First-principles data

PBEsol run on Pt2Zn (space group I4/mmm) finished: resistivity ρ at 300 K = 4.1 micro-ohm cm